Calculated properties

RhSn in Pm3̄m, #221 | DFT-PBE | formation energy from the elements: -0.30 eV per atom